First-principles data

Task: estimate the PET-OMat-S (machine-learned potential) result for ZrWN2 in No. 164.
Answer: elastic constant C44 231.2 GPa, Poisson's ratio (Hill average) 0.226, longitudinal speed of sound in a polycrystal 6.984 km/s, transverse speed of sound in a polycrystal 4.155 km/s and elastic Debye temperature 612.4 K

Q: What does SevenNet-l3i5 (machine-learned potential) give for Ga2CO in No. 156?
A: The elastic constant C44 is 50.99 GPa, the Poisson's ratio (Hill average) is 0.323, the longitudinal speed of sound in a polycrystal is 6.148 km/s, the transverse speed of sound in a polycrystal is 3.141 km/s and the elastic Debye temperature is 447.6 K.

Q: What does EAM (force field) give for Pd2Pt3 in No. 139?
A: The elastic constant C44 is 80.78 GPa.

Task: estimate the MACE-MPA-0 (machine-learned potential) result for RhCoAl4 in P4/mmm.
Answer: elastic constant C44 57.44 GPa, Poisson's ratio (Hill average) 0.282, longitudinal speed of sound in a polycrystal 6.857 km/s, transverse speed of sound in a polycrystal 3.780 km/s and elastic Debye temperature 500.4 K

Q: What does MACE-MPA-0 (machine-learned potential) give for Fe6PtNi in P4/mmm?
A: The elastic constant C44 is 122.1 GPa.

Q: What does SevenNet-l3i5 (machine-learned potential) give for TaNbMo2P4 in No. 156?
A: The elastic constant C44 is 141.1 GPa.

Task: estimate the PET-MAD-S 1.6 (machine-learned potential) result for VAlN in No. 129.
Answer: elastic constant C44 29.43 GPa

Task: estimate the DFT (PBE) result for fcc In.
Answer: elastic constant C44 8.15 GPa

Q: What does MACE-MPA-0 (machine-learned potential) give for YPbPS in No. 123?
A: The elastic constant C44 is 23.41 GPa.

Task: estimate the PET-OMat-S (machine-learned potential) result for Ti2RuNiSi2 in R-3m.
Answer: elastic constant C44 66.53 GPa, Poisson's ratio (Hill average) 0.366, longitudinal speed of sound in a polycrystal 5.987 km/s, transverse speed of sound in a polycrystal 2.755 km/s and elastic Debye temperature 370.3 K

Q: What does SevenNet-l3i5 (machine-learned potential) give for Li6CSe in No. 166?
A: The elastic constant C44 is 10.78 GPa.

Task: estimate the PET-OMat-S (machine-learned potential) result for Al2NP in P3m1.
Answer: elastic constant C44 52.57 GPa, Poisson's ratio (Hill average) 0.281, Vickers hardness (empirical estimate) 8.805 GPa, longitudinal speed of sound in a polycrystal 8.432 km/s, transverse speed of sound in a polycrystal 4.653 km/s and elastic Debye temperature 622.5 K